First-principles data

compound & case & method & result \\
\hline
non-polar orthorhombic (Pbcn) HfO2 with Sr on 6.25% of the cation sites and Mo on 6.25% of the cation sites & stress-free, one quasi-random Hf28Sr2Mo2O64 cell & r²SCAN+rVV10 & Bader charge of Sr (average) 1.61 e; Bader charge of Hf (average) 2.73 e; Bader charge of Mo (average) 2.88 e; Bader charge of O (average) -1.33 e \\
antipolar o-ZrO$_{2}$ (Pbca) with 6.25% of cation sites occupied by Sr and 6.25% by W & stress-free, one quasi-random Zr28Sr2W2O64 cell & r²SCAN+rVV10 & Bader charge of Sr (average) 1.59 e; Bader charge of Zr (average) 2.68 e; Bader charge of W (average) 3.14 e; Bader charge of O (average) -1.32 e \\